DFT results

Carbon-site cerium (Ce_C) in Si2CN4 (space group Aea2) was studied in HSE06 (remark: this charge state isn't settled), where its Ce–N nearest-neighbour bond length for charge 0 equals 1.92 Å, its off-centre displacement of the Ce atom at charge 0 equals 1.56 Å, its Ce–N nearest-neighbour bond length for charge -1 equals 2.04 Å, its off-centre displacement of the Ce atom at charge -1 equals 1.76 Å, its Ce–N nearest-neighbour bond length for charge -2 equals 2.08 Å and its off-centre displacement of the Ce atom at charge -2 equals 1.83 Å.